r2SCAN+SOC run on LaRh3Ga2 [No. 191] finished: density of states N(E) averaged over approximately E_F ± 0.4 eV = 0.484 states/eV per atom
optPBE-vdW run on CdSnGePAs [P1] finished: density of states N(E) averaged over approximately E_F ± 0.4 eV = 0.119 states/eV per atom
MS-B86bl run on Mg2ZnGa9 [P4/mmm] finished: density of states N(E) averaged over approximately E_F ± 0.4 eV = 0.351 states/eV per atom
HSE06 run on Heusler Co2FeSi, Sn-for-Fe substitution, 12.5% Sn substitution finished: density of states N(E) averaged over approximately E_F ± 0.4 eV = 0.116 states/eV per atom, spin polarisation in the vicinity of the Fermi level = 98.84 %, cell spin magnetic moment = 44 μB, largest on-site spin moment = 3.320 μB
r2SCAN run on Mn5Si3-type pentaniobium trisilicide finished: density of states N(E) averaged over approximately E_F ± 0.4 eV = 0.655 states/eV per atom
GFN1-xTB (tight binding) run on Ge6Si5C [No. 6], Bi-for-Ge substitution (site 2 of 6), on 1 of 12 sublattice sites finished: density of states N(E) averaged over approximately E_F ± 0.4 eV = 0.173 states/eV per atom
optB88-vdW run on Lu4Se3S [No. 221], neutral S on the Se site, 32 atoms per supercell finished: density of states N(E) averaged over approximately E_F ± 0.4 eV = 0.467 states/eV per atom
optB88-vdW run on Hf2Si (dihafnium silicide) [No. 140], Zn-for-Si substitution, on 1 of 8 sublattice sites finished: density of states N(E) averaged over approximately E_F ± 0.4 eV = 0.629 states/eV per atom
r2SCAN run on Au5Ag4In3 [No. 8], neutral vacancy on the In sublattice (next to 3 Ag, 3 Au and 6 In), 36 atoms per supercell (remark: doubtful: a label or description may not fit the structure that was computed) finished: density of states N(E) averaged over approximately E_F ± 0.4 eV = 0.269 states/eV per atom
r2SCAN+SOC run on Ti2Ru3Ga [P4/mmm] (remark: doubtful) finished: density of states N(E) averaged over approximately E_F ± 0.4 eV = 0.399 states/eV per atom
r2SCAN run on CaMgIn [No. 129] finished: density of states N(E) averaged over approximately E_F ± 0.4 eV = 0.471 states/eV per atom
HSE06 run on Si8C2Sn5Ge [Amm2] finished: density of states N(E) averaged over approximately E_F ± 0.4 eV = 0.093 states/eV per atom